[DFT-r2SCAN] Ba2BiO6 (Fm-3m): E_f = -1.33 eV/atom
[r²SCAN+D3(BJ)] Cd3Sc3As3Se2S (Cm): mean high-frequency relative permittivity = 6.986, n_avg (long-wavelength limit, mean over directions) = 2.643